First-principles data

DFT-PBEsol predicts that the Σ9 (221)[1-10] STGB in fcc Cu (bicrystal model of 40 sites under tension normal to the boundary plane, in-plane strain held at zero, 0 K, min. width 2.5 Å, boundary-to-boundary distance 12 Å, 450 eV basis cutoff) (remark: not checked against measurements; usually a few % past an instability) has a theoretical tensile strength from the maximum of the normal stress–strain curve of 16.4 GPa.